First-principles data

transition-state theory on rev-vdW-DF2//r²SCAN+rVV10 (no better than guessing on published processes) run on bare W(110) versus amorphous Si3N4 with 4.3 NH2 and 4.3 NH per nm², initial uptake of tetrakis(dimethylamido)molybdenum after the inhibitor (dimethylamino)trimethylsilane (100 Pa; a full layer wherever it stays), precursor at 10 Pa (remark: this method missed its lab check on sticking probabilities; first steps on ideal surfaces, not a film's selectivity; one patch of a glass that a learned potential made; the reference surface relaxed to a lower form; the slab has a lower form; this approach missed its lab check on selectivity; uptake on W(110) may be too high) finished: lg of the substrate-to-substrate uptake rate ratio, W(110) divided by Si3N4, T = 150 °C = -15.1, lg of the substrate-to-substrate uptake rate ratio, W(110) divided by Si3N4, T = 250 °C = -12.8, lg of the substrate-to-substrate uptake rate ratio, W(110) divided by Si3N4, T = 350 °C = -11.3